Relaxed structures from a DFT study of La in place of Zr paired with a vacancy of O at the 180° domain wall on (010) in polar orthorhombic (Pca21) ZrO2

They can include metastable forms and reference structures, such as a clean host or a free molecule. Learned potentials proposed many of the starting structures, and made any amorphous part.

The defect with the wall at one place (LaO175Zr87, charge +1), relaxed in r2SCAN+rVV10:
263
Lattice="5.0826 5.2714 0 -5.0826 5.2714 0 0.0003 -0.0006 55.8337" pbc="T T T"
O -1.306 1.539 0.088
O -3.849 6.325 0.092
O 1.233 6.325 0.092
O -1.307 6.81 0.088
Zr -0.008 2.635 1.287
Zr -2.541 5.24 1.288
Zr 2.542 5.24 1.288
Zr -0.008 7.906 1.287
O -1.276 6.267 2.548
O 3.807 6.267 2.548
O 1.264 1.621 2.551
O -1.289 3.667 2.554
O -3.831 4.222 2.552
O 1.251 4.222 2.552
O 1.264 6.893 2.551
O -1.289 8.938 2.554
Zr 2.509 2.653 3.83
Zr -0.024 5.249 3.831
Zr 5.058 5.249 3.831
Zr 2.509 7.924 3.83
O -1.263 1.562 5.013
O -3.806 6.351 5.017
O 1.277 6.351 5.017
O -1.263 6.833 5.012
O 1.356 3.756 5.162
O -1.185 4.158 5.166
O 3.898 4.158 5.166
O 1.356 9.027 5.162
Zr 0.062 2.53 6.298
Zr -2.475 5.388 6.299
Zr 2.607 5.388 6.299
Zr 0.062 7.802 6.298
O 1.804 1.899 7.329
O -0.739 6.027 7.33
O 4.344 6.027 7.33
O 1.804 7.17 7.329
O -0.784 3.405 7.923
O -3.326 4.521 7.924
O 1.757 4.521 7.924
O -0.784 8.677 7.923
Zr -2.534 2.792 8.972
Zr 2.548 2.792 8.972
Zr 0.008 5.135 8.974
Zr 0.008 10.407 8.974
O -1.248 1.444 9.983
O -3.79 6.486 9.984
O 1.293 6.486 9.984
O -1.248 6.715 9.983
O 1.298 3.857 10.341
O -1.243 4.074 10.341
O 3.839 4.074 10.341
O 1.298 9.128 10.341
Zr 0.019 2.493 11.335
Zr -2.522 5.44 11.334
Zr 2.561 5.44 11.334
Zr 0.019 7.764 11.335
O 1.842 1.941 12.347
O -0.7 5.994 12.347
O 4.382 5.994 12.347
O 1.842 7.213 12.347
O -0.691 3.355 13.037
O -3.233 4.581 13.037
O 1.85 4.581 13.037
O -0.691 8.627 13.037
Zr -2.514 2.808 14.024
Zr 2.568 2.808 14.024
Zr 0.027 5.131 14.025
Zr 0.027 10.402 14.025
O -1.242 1.442 15.043
O -3.784 6.499 15.043
O 1.298 6.499 15.043
O -1.242 6.714 15.043
O 1.311 3.854 15.401
O -1.23 4.087 15.4
O 3.852 4.087 15.4
O 1.311 9.126 15.401
Zr 0.017 2.507 16.387
Zr -2.523 5.437 16.385
Zr 2.559 5.437 16.385
Zr 0.017 7.779 16.387
O 1.76 1.887 17.464
O -0.782 6.058 17.464
O 4.3 6.058 17.464
O 1.759 7.159 17.465
O -0.709 3.401 18.054
O -3.251 4.545 18.052
O 1.832 4.545 18.053
O -0.709 8.673 18.054
Zr -2.452 2.772 19.059
Zr 2.631 2.771 19.059
Zr -4.989 5.182 19.059
Zr 0.094 5.182 19.059
O -1.175 1.541 20.223
O -3.716 6.419 20.219
O 1.367 6.419 20.221
O -1.175 6.812 20.224
O 1.324 3.742 20.373
O -1.218 4.218 20.369
O 3.864 4.218 20.368
O 1.324 9.014 20.373
Zr 0.008 2.637 21.523
Zr -2.524 5.333 21.522
Zr 2.558 5.333 21.522
Zr 0.009 7.908 21.523
O 1.284 1.637 22.826
O -1.187 3.677 22.847
O -3.728 4.308 22.849
O 1.355 4.308 22.849
O -1.259 6.349 22.829
O 3.823 6.349 22.829
O 1.284 6.908 22.828
O -1.188 8.948 22.845
Zr 0.047 0.05 24.065
Zr -2.502 2.675 24.067
Zr 0.048 5.322 24.066
Zr -2.502 7.946 24.067
O 1.288 3.756 25.299
O -1.256 4.256 25.296
O 3.828 4.255 25.294
O 1.289 9.027 25.301
O -3.931 6.426 25.444
O 1.151 6.426 25.448
O -1.392 1.586 25.454
O -1.392 6.856 25.454
Zr -0.065 2.796 26.542
Zr -2.605 5.223 26.543
Zr 2.48 5.219 26.544
Zr -0.067 8.067 26.545
O -1.773 3.463 27.628
O 3.298 3.453 27.618
O -4.322 4.567 27.619
O 0.759 4.57 27.623
O 0.769 1.932 28.189
O -1.778 6.092 28.203
O 3.306 6.092 28.196
O 0.762 7.203 28.2
Zr -0.031 0.2 29.213
Zr -0.041 5.467 29.214
Zr -2.576 7.826 29.218
Zr 2.509 7.83 29.213
O 1.229 3.887 30.279
O -1.316 4.149 30.301
O 3.779 4.133 30.272
O 1.244 9.162 30.276
O 1.204 1.248 30.599
O -1.342 1.517 30.611
O 1.195 6.527 30.612
O -1.347 6.781 30.634
Zr -0.043 2.851 31.601
Zr -2.587 5.202 31.604
Zr 2.489 5.191 31.575
Zr -0.028 8.114 31.584
O -4.342 4.575 32.643
O -1.768 3.482 32.746
O 3.312 3.469 32.673
O 0.728 4.603 32.681
O 0.731 1.952 33.24
O 3.195 6.084 33.248
O -1.86 6.043 33.348
O 0.657 7.225 33.322
Zr -0.134 0.198 34.224
Zr 2.493 2.585 34.252
Zr -0.096 5.46 34.315
Zr 2.417 7.857 34.29
O 1.193 3.875 35.32
O 1.139 9.206 35.345
O 3.702 4.212 35.416
O -1.333 1.582 35.526
O 1.158 1.247 35.565
O -1.342 4.184 35.664
O 1.183 6.508 35.7
O -1.35 6.89 35.685
Zr 0.029 2.722 36.62
Zr 2.443 5.213 36.729
Zr -2.652 5.394 36.712
Zr 0.015 8.086 36.735
O 0.756 4.407 37.768
O 3.55 3.686 37.926
O -3.556 4.016 37.912
O 1.122 1.755 38.046
O 3.387 6.665 38.008
O -1.674 6.027 38.346
O 0.701 7.005 38.373
La 4.993 5.311 39.312
Zr -0.045 5.345 39.475
Zr -2.535 7.704 39.51
Zr 2.314 7.729 39.524
O -1.441 3.997 40.302
O 1.128 3.763 40.398
O 3.618 3.927 40.587
O 1.15 8.981 40.646
O 1.204 6.411 40.781
O -3.8 6.536 40.834
O -1.3 6.593 40.818
O 3.661 6.661 40.815
Zr -0.091 2.712 41.828
Zr -2.635 5.055 41.86
Zr 2.438 5.065 41.895
Zr -0.144 8.001 41.941
O -1.892 3.31 42.82
O 0.597 4.53 42.788
O 3.168 3.316 42.924
O 0.631 9.818 42.875
O 0.633 1.895 43.53
O 3.19 5.949 43.536
O -1.88 5.956 43.512
O 0.682 7.131 43.537
Zr -0.078 0.12 44.576
Zr -0.071 5.378 44.556
Zr -2.628 7.694 44.593
Zr 2.484 7.716 44.559
O 1.175 3.817 45.52
O -1.362 4.016 45.523
O 3.723 4.018 45.547
O 1.185 9.078 45.53
O -3.89 6.45 45.918
O 1.199 6.451 45.903
O -1.339 6.634 45.905
O 3.735 6.657 45.911
Zr -0.076 2.76 46.926
Zr -2.614 5.066 46.926
Zr 2.466 5.078 46.923
Zr -0.072 8.027 46.918
O -1.904 3.298 47.897
O 3.172 3.294 47.895
O 0.632 4.535 47.894
O 0.637 9.802 47.899
O 0.644 1.895 48.597
O -1.897 5.939 48.597
O 3.189 5.94 48.597
O 0.649 7.164 48.595
Zr -0.064 0.121 49.614
Zr -0.066 5.394 49.614
Zr -2.607 7.716 49.614
Zr 2.475 7.715 49.617
O 1.194 3.814 50.594
O -1.348 4.028 50.596
O 3.736 4.028 50.596
O 1.195 9.084 50.597
O -1.334 1.397 50.956
O -3.876 6.444 50.956
O 1.207 6.444 50.956
O -1.333 6.669 50.955
Zr -0.051 2.751 51.974
Zr -2.592 5.094 51.977
Zr 2.491 5.094 51.977
Zr -0.052 8.023 51.975
O -1.805 3.362 53.012
O 0.735 4.486 53.012
O -1.806 8.633 53.012
O 0.735 9.757 53.013
O 0.701 1.86 53.609
O -1.842 5.989 53.611
O 3.241 5.988 53.611
O 0.701 7.132 53.609
Zr -0.099 5.356 54.651
Zr 4.983 5.357 54.652
Zr -2.645 7.771 54.651
Zr 2.438 7.771 54.651
O 1.138 3.728 55.77
O -1.403 4.134 55.775
O 3.68 4.134 55.775
O 1.138 8.999 55.77

The defect with the wall at one place (LaO175Zr87, charge +1), relaxed in r2SCAN+rVV10:
263
Lattice="5.0826 5.2714 0 -5.0826 5.2714 0 0.0003 -0.0006 55.8337" pbc="T T T"
O -1.371 1.562 0.065
O -3.912 6.354 0.064
O 1.171 6.354 0.063
O -1.371 6.833 0.064
Zr -0.055 2.669 1.213
Zr -2.598 5.244 1.212
Zr 2.484 5.246 1.213
Zr -0.056 7.94 1.213
O 1.142 1.635 2.545
O -1.32 3.676 2.525
O -3.861 4.235 2.526
O 1.222 4.234 2.525
O -1.399 6.275 2.543
O 3.683 6.275 2.545
O 1.143 6.907 2.543
O -1.319 8.948 2.527
Zr 2.46 2.64 3.758
Zr -0.082 5.269 3.757
Zr 5.001 5.269 3.759
Zr 2.461 7.912 3.759
O -1.32 1.568 4.995
O -3.863 6.339 4.996
O 1.22 6.34 4.993
O -1.322 6.84 4.993
O -1.177 4.168 5.15
O 1.364 3.738 5.151
O 3.906 4.17 5.154
O 1.364 9.009 5.152
Zr 0.036 2.529 6.238
Zr -2.506 5.377 6.239
Zr 2.573 5.379 6.237
Zr 0.034 7.798 6.239
O 1.758 1.875 7.32
O -0.776 6.023 7.311
O 4.294 6.033 7.324
O 1.76 7.151 7.317
O -0.781 3.39 7.906
O -3.322 4.511 7.905
O 1.759 4.515 7.901
O -0.784 8.662 7.906
Zr -2.526 2.77 8.913
Zr 2.547 2.777 8.915
Zr 0.009 5.13 8.916
Zr 0.006 10.399 8.911
O -1.25 1.436 9.998
O -3.807 6.462 9.974
O 1.286 6.47 9.975
O -1.261 6.705 9.963
O 1.315 3.83 10.313
O -1.22 4.068 10.328
O 3.864 4.08 10.332
O 1.321 9.104 10.317
Zr 0.031 2.485 11.292
Zr -2.529 5.41 11.277
Zr 2.566 5.433 11.301
Zr 0.029 7.762 11.279
O -0.737 6.001 12.319
O -3.246 7.17 12.325
O 1.823 7.194 12.35
O 4.323 6.026 12.452
O -0.677 3.323 13.03
O -3.204 4.537 13.036
O 1.833 4.539 12.977
O -0.668 8.623 13.012
Zr 2.625 2.778 13.94
Zr 0.018 5.133 13.928
Zr -2.47 2.775 14.01
Zr 0.08 10.378 14.035
O -3.751 6.519 15.008
O 1.329 6.465 14.953
O -1.205 6.724 15.026
O 1.345 3.868 15.312
O -1.189 4.082 15.34
O -1.197 1.403 15.395
O 3.877 4.112 15.409
O 1.346 9.084 15.395
Zr 2.421 5.367 16.299
Zr 0.144 2.634 16.367
Zr -2.46 5.413 16.362
Zr 0.068 7.71 16.41
O -0.632 5.865 17.344
O 1.869 7.052 17.433
O -3.44 6.973 17.507
O -3.061 4.411 17.988
O 1.784 4.434 18.001
O -0.843 8.539 17.958
O -0.672 3.045 18.129
La -5.056 5.25 18.977
Zr -2.564 2.77 19.178
Zr 2.525 2.779 19.194
Zr -0.003 5.095 19.156
O 1.273 6.456 20.096
O -1.225 6.666 20.056
O -1.323 1.491 20.248
O -3.724 6.58 20.236
O 1.233 3.885 20.473
O 3.734 3.966 20.53
O -1.282 4.071 20.453
O 1.276 9.125 20.494
Zr 2.538 5.428 21.538
Zr -0.02 7.762 21.511
Zr 0.002 2.499 21.564
Zr -2.531 5.431 21.55
O -0.718 5.977 22.482
O 4.369 5.968 22.514
O 1.8 7.206 22.503
O 1.817 1.936 22.559
O -0.764 3.368 23.199
O -3.279 4.566 23.205
O 1.788 4.561 23.201
O -0.727 8.613 23.21
Zr -2.579 2.794 24.226
Zr 2.524 2.804 24.246
Zr -0.026 5.123 24.234
Zr -0.02 10.388 24.234
O -1.281 1.426 25.192
O -3.821 6.492 25.21
O 1.261 6.494 25.198
O -1.276 6.691 25.194
O 1.243 3.869 25.578
O -1.294 4.055 25.575
O 3.792 4.059 25.585
O 1.249 9.13 25.578
Zr -0.025 2.481 26.585
Zr -2.562 5.435 26.589
Zr 2.519 5.441 26.589
Zr -0.022 7.753 26.59
O 1.814 1.945 27.567
O -0.728 5.978 27.567
O 4.351 5.981 27.568
O 1.812 7.215 27.567
O -0.736 3.349 28.266
O -3.279 4.573 28.267
O 1.807 4.575 28.268
O -0.734 8.619 28.269
Zr -2.563 2.799 29.283
Zr 2.519 2.798 29.281
Zr -0.021 5.122 29.282
Zr -0.023 10.394 29.282
O -1.282 1.433 30.27
O -3.823 6.488 30.269
O 1.26 6.489 30.269
O -1.282 6.704 30.269
O 1.25 3.848 30.628
O -1.292 4.073 30.628
O 3.791 4.074 30.629
O 1.25 9.119 30.628
Zr -0.032 2.496 31.646
Zr -2.574 5.425 31.645
Zr 2.509 5.425 31.646
Zr -0.033 7.767 31.645
O 1.722 1.885 32.689
O -0.82 6.036 32.688
O 4.263 6.036 32.689
O 1.721 7.156 32.688
O -0.778 3.389 33.285
O -3.319 4.531 33.285
O 1.763 4.531 33.284
O -0.778 8.661 33.285
Zr -2.515 2.752 34.322
Zr 2.567 2.752 34.323
Zr 0.026 5.168 34.322
Zr 0.026 10.439 34.322
O -1.216 1.528 35.451
O -3.757 6.393 35.451
O 1.326 6.393 35.451
O -1.216 6.799 35.451
O 1.236 3.718 35.599
O -1.305 4.202 35.599
O 3.777 4.202 35.599
O 1.236 8.99 35.599
Zr -0.064 2.625 36.794
Zr -2.606 5.296 36.794
Zr 2.477 5.296 36.794
Zr -0.065 7.896 36.794
O 1.22 1.604 38.066
O -1.325 3.647 38.063
O -3.866 4.274 38.063
O 1.216 4.274 38.063
O -1.322 6.316 38.066
O 3.761 6.316 38.066
O 1.22 6.876 38.066
O -1.325 8.918 38.063
Zr 2.508 2.623 39.339
Zr -0.034 5.298 39.339
Zr 5.049 5.298 39.339
Zr 2.508 7.894 39.339
O 1.206 3.719 40.529
O -1.336 4.202 40.529
O 3.747 4.202 40.529
O 1.205 8.99 40.529
O -1.42 1.527 40.679
O -3.962 6.393 40.678
O 1.121 6.393 40.678
O -1.42 6.799 40.679
Zr -0.123 2.752 41.81
Zr -2.664 5.168 41.81
Zr 2.418 5.168 41.81
Zr -0.123 8.024 41.81
O -1.859 3.39 42.846
O 3.224 3.39 42.846
O 0.682 4.53 42.846
O 0.682 9.802 42.846
O 0.726 1.883 43.44
O -1.815 6.037 43.439
O 3.268 6.037 43.439
O 0.726 7.154 43.44
Zr -0.064 0.152 44.486
Zr -0.064 5.424 44.486
Zr -2.605 7.767 44.486
Zr 2.477 7.767 44.486
O 1.194 3.845 45.503
O -1.347 4.075 45.503
O 3.736 4.074 45.503
O 1.194 9.116 45.503
O -1.355 1.434 45.858
O -3.897 6.485 45.858
O 1.186 6.485 45.858
O -1.355 6.706 45.858
Zr -0.073 2.796 46.851
Zr -2.615 5.123 46.851
Zr 2.468 5.122 46.851
Zr -0.073 8.068 46.851
O -1.891 3.352 47.869
O 3.192 3.352 47.869
O 0.65 4.567 47.869
O 0.651 9.838 47.869
O 0.64 1.936 48.557
O -1.901 5.982 48.556
O 3.182 5.982 48.556
O 0.64 7.208 48.557
Zr -0.078 0.162 49.542
Zr -0.078 5.434 49.542
Zr -2.619 7.756 49.542
Zr 2.463 7.756 49.542
O 1.195 3.851 50.567
O -1.347 4.067 50.567
O 3.736 4.067 50.567
O 1.195 9.122 50.567
O -1.362 1.441 50.922
O -3.903 6.476 50.922
O 1.179 6.476 50.922
O -1.362 6.713 50.922
Zr -0.066 2.787 51.907
Zr -2.607 5.13 51.906
Zr 2.475 5.13 51.906
Zr -0.066 8.059 51.907
O -1.803 3.411 52.991
O 3.28 3.411 52.991
O -4.344 4.507 52.991
O 0.739 4.507 52.99
O 0.664 1.894 53.578
O -1.877 6.023 53.577
O 3.206 6.023 53.577
O 0.664 7.166 53.577
Zr 2.404 2.527 54.581
Zr -0.138 5.389 54.581
Zr 4.945 5.388 54.581
Zr 2.404 7.799 54.581
O -1.407 4.155 55.75
O 1.135 3.76 55.751
O 3.676 4.155 55.751
O 1.135 9.031 55.751

The defect with the wall at one place (LaO175Zr87, charge +1), relaxed in r2SCAN+rVV10:
263
Lattice="5.0826 5.2714 0 -5.0826 5.2714 0 0.0003 -0.0006 55.8337" pbc="T T T"
O -1.298 1.565 0.067
O -3.84 6.357 0.07
O 1.243 6.357 0.07
O -1.298 6.836 0.067
Zr -0.004 2.671 1.251
Zr -2.539 5.258 1.251
Zr 2.544 5.258 1.251
Zr -0.004 7.942 1.251
O 1.231 1.648 2.543
O -1.289 3.687 2.535
O -3.831 4.252 2.534
O 1.252 4.252 2.534
O -1.309 6.291 2.54
O 3.773 6.291 2.54
O 1.231 6.92 2.543
O -1.289 8.958 2.535
Zr 2.494 2.673 3.8
Zr -0.041 5.275 3.8
Zr 5.042 5.275 3.8
Zr 2.494 7.945 3.8
O -1.291 1.585 5.003
O -3.834 6.371 5.007
O 1.249 6.371 5.007
O -1.291 6.856 5.003
O 1.347 3.772 5.151
O -1.193 4.185 5.154
O 3.889 4.185 5.154
O 1.347 9.044 5.151
Zr 0.039 2.554 6.276
Zr -2.5 5.406 6.276
Zr 2.583 5.406 6.276
Zr 0.039 7.826 6.276
O 1.772 1.916 7.322
O -0.77 6.05 7.323
O 4.313 6.05 7.323
O 1.772 7.187 7.322
O -0.81 3.422 7.916
O -3.352 4.545 7.916
O 1.731 4.545 7.916
O -0.81 8.693 7.917
Zr -2.567 2.813 8.954
Zr 2.516 2.813 8.954
Zr -0.025 5.155 8.955
Zr -0.025 10.426 8.955
O -1.289 1.462 9.981
O -3.831 6.508 9.981
O 1.252 6.508 9.982
O -1.289 6.734 9.981
O 1.267 3.876 10.338
O -1.275 4.095 10.338
O 3.808 4.095 10.339
O 1.267 9.147 10.338
Zr -0.021 2.514 11.322
Zr -2.562 5.46 11.322
Zr 2.521 5.46 11.321
Zr -0.021 7.785 11.322
O 1.803 1.963 12.343
O -0.739 6.012 12.344
O 4.344 6.012 12.343
O 1.803 7.235 12.344
O -0.734 3.369 13.044
O -3.275 4.608 13.045
O 1.808 4.608 13.044
O -0.733 8.64 13.045
Zr -2.572 2.834 14.018
Zr 2.511 2.834 14.017
Zr -0.03 5.145 14.018
Zr -0.031 10.416 14.019
O -1.306 1.449 15.032
O -3.848 6.533 15.032
O 1.234 6.532 15.034
O -1.307 6.72 15.033
O 1.253 3.892 15.416
O -1.288 4.09 15.416
O 3.794 4.089 15.417
O 1.254 9.164 15.419
Zr -0.037 2.514 16.372
Zr -2.578 5.47 16.372
Zr 2.504 5.468 16.373
Zr -0.038 7.786 16.374
O 1.789 1.968 17.402
O -0.753 6.02 17.406
O 4.334 6.018 17.401
O 1.791 7.239 17.405
O -0.737 3.375 18.106
O -3.273 4.621 18.112
O 1.81 4.616 18.107
O -0.726 8.639 18.111
Zr -2.572 2.845 19.066
Zr 2.511 2.831 19.072
Zr -0.031 5.146 19.07
Zr -0.029 10.427 19.07
O -1.311 1.47 20.088
O -3.855 6.529 20.107
O 1.23 6.535 20.108
O -1.312 6.721 20.113
O 1.253 3.88 20.459
O -1.284 4.109 20.486
O 3.796 4.1 20.465
O 1.259 9.157 20.488
Zr -0.054 2.531 21.436
Zr 2.507 5.468 21.416
Zr -0.036 7.787 21.42
Zr -2.593 5.459 21.452
O 1.717 1.94 22.491
O 4.291 6.048 22.461
O -0.83 6.081 22.545
O 1.724 7.206 22.539
O 1.766 4.598 23.093
O -0.74 8.691 23.12
O -0.782 3.407 23.174
O -3.267 4.617 23.196
Zr 2.597 2.808 24.06
Zr 0.006 5.139 24.125
Zr -0.034 10.461 24.122
Zr -2.57 2.801 24.166
O -1.271 1.472 25.166
O 1.302 3.773 25.342
O 1.243 6.442 25.338
O -3.845 6.489 25.263
O -1.285 6.76 25.276
O 3.761 4.204 25.445
O 1.187 9.057 25.502
O -1.241 4.129 25.63
Zr 0.052 2.541 26.456
Zr 2.403 5.309 26.608
Zr -2.592 5.404 26.569
Zr -0.111 7.819 26.589
O 0.875 4.285 27.686
O -1.379 1.474 27.767
O 1.352 1.641 27.806
O -1.276 6.271 27.917
O -1.37 8.949 27.859
O -3.159 4.117 27.997
O 1.161 6.854 27.983
La -5.015 5.292 29.149
Zr 0.101 5.363 29.269
Zr -2.43 7.788 29.322
Zr 2.5 7.791 29.328
O -1.29 4.076 30.162
O 1.257 3.774 30.26
O 3.737 3.99 30.458
O 1.342 6.413 30.534
O -1.17 6.665 30.541
O 1.283 8.945 30.512
O -1.271 1.445 30.631
O -3.665 6.543 30.662
Zr 0.045 2.733 31.676
Zr -2.515 5.078 31.697
Zr 2.557 5.123 31.734
Zr -0.05 8.011 31.787
O 0.745 4.554 32.641
O -1.739 3.352 32.676
O -4.304 4.559 32.727
O -1.776 8.643 32.784
O -1.703 6.027 33.294
O 0.849 7.139 33.343
O 0.785 1.908 33.365
O 3.346 5.998 33.362
Zr 0.043 0.141 34.418
Zr 0.052 5.406 34.395
Zr -2.51 7.73 34.436
Zr 2.609 7.75 34.399
O 1.287 3.84 35.367
O -1.25 4.056 35.365
O 3.834 4.054 35.398
O 1.296 9.097 35.377
O 1.313 6.477 35.738
O -1.225 6.664 35.735
O -1.232 1.416 35.753
O -3.773 6.473 35.759
Zr 0.032 2.789 36.776
Zr -2.507 5.09 36.775
Zr 2.572 5.106 36.773
Zr 0.034 8.055 36.768
O -1.804 3.319 37.74
O -4.346 4.56 37.744
O 0.731 4.567 37.738
O -1.813 8.585 37.739
O 0.745 1.919 38.449
O -1.793 5.966 38.446
O 3.29 5.965 38.45
O 0.752 7.189 38.445
Zr 0.038 0.149 39.47
Zr 0.037 5.423 39.47
Zr -2.504 7.737 39.469
Zr 2.578 7.736 39.472
O 1.29 3.849 40.429
O -1.252 4.04 40.43
O 3.831 4.04 40.43
O 1.29 9.118 40.432
O -1.238 1.4 40.819
O -3.779 6.488 40.818
O 1.304 6.489 40.818
O -1.237 6.671 40.817
Zr 0.029 2.792 41.821
Zr -2.513 5.099 41.823
Zr 2.57 5.099 41.823
Zr 0.028 8.063 41.822
O -1.819 3.321 42.797
O -4.362 4.571 42.797
O 0.721 4.571 42.796
O -1.82 8.593 42.796
O 0.727 1.929 43.511
O -1.815 5.965 43.511
O 3.267 5.965 43.512
O 0.727 7.2 43.511
Zr 0.022 0.156 44.52
Zr 0.022 5.427 44.52
Zr -2.52 7.74 44.521
Zr 2.563 7.74 44.521
O 1.278 3.853 45.49
O -1.263 4.044 45.49
O 3.819 4.044 45.49
O 1.278 9.125 45.49
O -1.255 1.407 45.877
O -3.796 6.491 45.877
O 1.286 6.491 45.877
O -1.255 6.678 45.877
Zr 0.015 2.795 46.872
Zr -2.526 5.105 46.873
Zr 2.557 5.105 46.873
Zr 0.015 8.066 46.872
O -1.824 3.333 47.863
O -4.366 4.569 47.862
O 0.717 4.569 47.862
O -1.824 8.604 47.862
O 0.711 1.93 48.565
O -1.831 5.972 48.565
O 3.252 5.972 48.565
O 0.711 7.202 48.565
Zr -0.004 0.155 49.568
Zr -0.004 5.426 49.568
Zr -2.546 7.75 49.569
Zr 2.537 7.75 49.569
O 1.256 3.845 50.568
O -1.286 4.061 50.568
O 3.797 4.061 50.568
O 1.256 9.117 50.568
O -1.283 1.431 50.926
O -3.825 6.476 50.926
O 1.258 6.476 50.926
O -1.283 6.703 50.926
Zr -0.001 2.785 51.934
Zr -2.542 5.125 51.935
Zr 2.541 5.125 51.935
Zr -0.001 8.056 51.934
O -1.753 3.398 52.991
O -4.295 4.513 52.991
O 0.788 4.513 52.991
O -1.753 8.669 52.991
O 0.731 1.89 53.584
O -1.811 6.021 53.585
O 3.271 6.021 53.585
O 0.731 7.161 53.584
Zr -0.075 0.114 54.613
Zr -0.075 5.385 54.613
Zr -2.619 7.802 54.613
Zr 2.464 7.802 54.613
O 1.17 3.758 55.754
O -1.371 4.162 55.757
O 3.712 4.162 55.757
O 1.17 9.029 55.754
